With r²SCAN, we obtain for a substitutional Ti impurity at the Zn site (Ti$_\text{Zn}$) in zinc molybdenum oxide (ZnMoO$_4$) in P2/c (1 in 4) a substitution energy E$_{sub}$ of -3.32 eV.

With MACE-MPA-0 (machine-learned potential), we obtain for a neutral Al antisite on the In site (Al$_\text{In}$) (next to 4 P) in AlIn$_3$P$_3$Sb in Pm (32-atom cell, from the pure elements) a formation energy of -0.29 eV.